DFT results

crystal & case & method & remark & lattice constant a [Å] & lattice constant c [Å] \\
\hline
layered hexagonal Al0.75Sc0.25N alloyed with B (4.17% of the cation sublattice), flat layers imposed & stress-free, one quasi-random Al34Sc12B2N48 cell & GGA-PBEsol & not checked against measurements & 3.358 & 4.297 \\